Simulation summary

transition-state theory on rev-vdW-DF2//r²SCAN+rVV10 gives the reaction O-[C3H9Si]* + Ru(dmpd)2 → O-Ru(dmpd)* + [C3H9Si]dmpd (Ru(dmpd)2 = bis(2,4-dimethylpentadienyl)ruthenium) at a full inhibitor layer of (dimethylamino)trimethylsilane (bound by SiMe3(NMe2) + H* → SiC3H9* + C2H7N; 0.7 per nm²) on amorphous SiO2 with a methylated surface, used as a model of SiOCH, having 2.8 Si-CH3 and 1.4 OH per square nanometer (surface cell area 1.45 nm², p = 10 Pa) (remark: not checked against measurements; from a constrained structure, not a true saddle; one patch of a glass that a learned potential made; the slab may have a lower form; with estimated vibrations) a lg(k/s⁻¹) for the reaction starting from the adsorbed state, 250 °C of -14.1.

transition-state theory on optB88-vdW//r²SCAN+rVV10 gives the reaction [C5H7O2]* + WF6 → F* + [C5H7O2]WF5 at a full inhibitor layer of acetylacetone (enol) (bound by Hacac + NH2* → C5H7O2* + NH3; 3.4 per nm²), less one molecule per cell, on amorphous Si3N4, surface groups: 4.3 NH2/nm² + 4.3 NH/nm² (surface cell area 1.16 nm², p = 10 Pa) (remark: not checked against measurements; from a constrained structure, not a true saddle; its edge-sharing tetrahedra may be unusually reactive; one patch of a glass that a learned potential made; the slab has a lower form; with estimated vibrations) a lg(k/s⁻¹) for the reaction starting from the adsorbed state, 400 °C of -6.6.